Simulation summary

Compound & Space group & Method & Remark & Formation enthalpy [eV/atom] \\
\hline
ZnCd5O6 & P-4m2 & HSE06 hybrid DFT & - & -1.0 \\
B5N3P2 & Cm & DFT (PBEsol) & - & -0.6 \\
Sc2CsRbSe4 & P-6m2 & PET-OMAD-S (machine-learned potential) & - & -1.6 \\
InLaSb2Te6 & Imm2 & r2SCAN meta-GGA & - & -0.4 \\
Ni2HfB2 & I4/mmm & HSE06 hybrid DFT & doubtful: it includes the strain energy of another functional's geometry & -0.6 \\
AlInSc2N4 & Cmmm & TM & - & -1.2 \\
Ga4NP2As & R3m & PET-OMat-S (machine-learned potential) & - & -0.2 \\
Pb3HgSTe3 & R3m & HSE06 hybrid DFT & - & -0.4 \\